formula, space group, method, shear modulus [GPa], modulus of elasticity [GPa], Poisson's ratio, crystal density [g/cc], hydrostatic bulk modulus [GPa], universal elastic anisotropy (AU)
AgBiCoF6, "P-31c, #163", r2SCAN+U, 11.8, 32.6, 0.38, 5.89, 33.0, 1.7
CaCu2Ga, R-3m, DFT (r2SCAN), 33.5, 85.6, 0.28, 5.20, 59.4, 2.6